Calculated properties

DFT (PBE) gives Ba1 Br12 Cs8 Pb1 (R-3, #148) a ρ_calc of 3.825 g cm⁻³, a nearest-neighbor distance averaged over all atoms of 3.350 Å, a lattice parameter a of 14.19 Å, a c of 17.67 Å, an average distance d_avg from Pb to the 6 nearest atoms of 3.073 Å and an average distance d_avg from Ba to the 6 nearest atoms of 3.198 Å. LDA (VWN) gives Se1 Te1 Zr1 (P3m1, #156) a density of states within about 0.2 eV of the Fermi energy of 0.273 states/eV per atom and a mean Fermi velocity ⟨v_F⟩ of 4.292 10⁵ m/s. vdW-DF2 predicts that the (100) facet of hafnium germanate (HfGeO4) (Cmmm, #65) (6.5 Å thick film) has a calculated E_g (direct) of 1.609 eV. DFT (PBE) predicts that Al3 N2 P1 (Cmc21, #36) has a formation enthalpy of -0.98 eV atom⁻¹. DFT (PBEsol) predicts that the (100) Co1 Ge1 Pd1 Si1 surface (P21, #4) (4.7 Å thick film) has a nearest-neighbor distance averaged over all atoms of 2.328 Å, a film thickness measured between the outermost atomic centers of 2.977 Å and a shortest nearest-neighbor distance of 2.273 Å. DFT (PBEsol) predicts that the Ni(Si)⁰ defect in Co1 Ni1 Si4 (P4/mmm, #123) (24-site supercell) has an average outward breathing displacement of the defect's nearest neighbours of -0.010 Å and a maximum host-atom displacement Δr_max of 0.060 Å. r2SCAN meta-GGA gives the Cu(Mg) defect in Mg1 Sb2 Sn1 (R3m, #160) (x_Cu = 14.3%) a density of states within about 0.4 eV of the Fermi energy of 0.229 states/eV per atom. DFT (PBE) gives the (110) cubic double perovskite BYNO surface (6.0 Å thick film) an electron affinity of 2.76 eV. DFT (PBEsol) gives the In(Sn) defect in Nb2CSn MAX phase (P63/mmc, #194) (substituted fraction x = 1/8) a density of states within about 0.4 eV of the Fermi energy of 0.494 states/eV per atom. PBE+D3(BJ) predicts that the (010) orthorhombic cadmium stannate surface (5.0 Å thick film) has a calculated band gap of 0.95 eV. DFT (PBE) predicts that the (100) N2 Ta1 W1 surface (Imm2, #44) (5.8 Å thick film) has a work function of 4.48 eV. Experimentally, Lu (hcp, P63/mmc) has a work function of 3.3 eV. DFT-LDA predicts that the (0001) hexagonal close-packed lutetium surface (16.1 Å thick film) has a work function of 3.63 eV. r2SCAN meta-GGA predicts that the Bi(Si) defect in Mn5Si3-type Y5Si3 (x_Bi = 8.33%) has a lattice parameter a of 8.508 Å, a c of 6.400 Å, an average distance from the dopant site to its 11 nearest neighbors of 3.300 Å and a lattice volume change on a per-atom basis of 1.374 %. revPBE gives the (0001) hexagonal sodium antimonide surface (14.2 Å thick film) (remark: doubtful: it includes the strain energy of another functional's geometry) an E_surf of 0.21 J/m². DFT (PBEsol) gives Ag1 Cu2 Pd1 (P4/mmm, #123) a density of states within about 0.4 eV of the Fermi energy of 0.316 states/eV per atom. BLYP gives the (100) facet of HZO (HfZrO4) (Pmmn, #59) (3.5 Å thick film) (remark: doubtful: it includes the strain energy of another functional's geometry) an E_surf of 0.72 J/m². DFT (PBEsol) gives the (11-20) Ge1 Pt2 Si1 Ti2 surface (R3m, #160) (8.3 Å thick film) an E_surf of 2.22 J/m². DFT (PBE) predicts that Al substituting for In in Fe2Co4InSb (R-3m) (1 in 4) has a lattice parameter a of 4.221 Å, a c of 20.63 Å, an average distance from the dopant site to its 14 nearest neighbors of 2.684 Å and a lattice volume change on a per-atom basis of -1.623 %. DFT-LDA gives the (10-10) 4H-germanium surface (13.9 Å film with H-terminated surfaces) an ionization energy of 4.21 eV. PET-OMat-S+D3(BJ) (machine-learned potential) predicts that the S(Se)⁰ defect (site 2 of 3) in S1 Se5 (C2, #5) (in the selenium-rich limit, using a cell of 36 atoms) has a ΔE_f of 0.02 eV. DFT (PBEsol) predicts that CuPt-ordered In2AsSb has an atomic volume of 31.4 Å3/atom. When GaTe (C2/m) is measured, the formation enthalpy is -78.8 kJ/mol (298 K, calorimetry). PBEsol+D3 gives hexagonal GaTe (P63/mmc) a formation enthalpy of -0.32 eV atom⁻¹. In the lab, bulk SiO2 (quartz, P3121) shows a band gap of 9.0 eV (approximate). DFT (PBEsol) gives the (0001) alpha-quartz silica surface (P3121, #152) (9.1 Å thick film) a calculated band gap of 3.72 eV. DFT (PBEsol) predicts that the V(In)⁰ defect in Al3 In1 Sb4 (P-43m, #215) (32-site supercell) has an average outward breathing displacement of the defect's nearest neighbours of -0.481 Å and a maximum host-atom displacement Δr_max of 0.481 Å.